Formula & System & Functional & Remark & Result \\
\hline
amorphous TiO2 & Ca on Ti's site, mean over sites & DFT-HSE06 & this method missed its lab check; a learned potential made the glass; only 1 of 6 sites gave a value & ε_vert(-2→-1) − E_VBM 0.11 eV; vertical trap depth below the conduction band edge for q = -2 → -1 4.16 eV \\
amorphous Si3N4 & Tl on Si's site, mean over sites & DFT-HSE06 & this method missed its lab check in oxides; a learned potential made the glass; only 3 of 6 sites gave a value; often inside a band & ε_vert(-1→-2) − E_VBM 4.52 eV; vertical trap depth below the conduction band edge for q = -1 → -2 -0.36 eV \\
amorphous Y2O3 & Al on Y's site, mean over sites & DFT-HSE06 & this method missed its lab check; a learned potential made the glass; only 2 of 6 sites gave a value & ε_vert(+1→0) − E_VBM 2.52 eV; vertical trap depth below the conduction band edge for q = +1 → 0 2.79 eV \\
melt-quenched amorphous AlHfO (atomic ratio Al:Hf:O = 25:12.5:62.5) & substitutional Co on the Al site (Co_Al), mean over sites & DFT-HSE06 & this method missed its lab check; a learned potential made the glass; only 1 of 6 sites gave a value & ε_vert(0→+1) − E_VBM -0.04 eV; vertical trap depth below the conduction band edge for q = 0 → +1 5.92 eV \\